Calculations on Cd<sub>Tl</sub> in NaTlO<sub>2</sub> (sodium thallium oxide) (space group R-3m) (on 1 of 7 sublattice sites) with DFT (PBEsol) yield a substitution energy of 0.65 eV.
With PBE+D3(BJ), we obtain for a nanosheet of α-silver(II) fluoride (2 layers thick) (remark: doubtful) a height between the outermost atoms of 4.504 Å.
With AM05, we obtain for a (11-20)-oriented ordered Ga<sub>0.2</sub>Al<sub>0.8</sub>P<sub>0.8</sub>As<sub>0.2</sub> surface (space group R3m) (3.9 Å thick) (remark: doubtful: it includes the strain energy of another functional's geometry) a surface energy of 0.73 J/m².
With DFT (PBEsol), we obtain for TiSi (titanium monosilicide) (space group Cmmm) a volume of 14.1 Å³ per atom.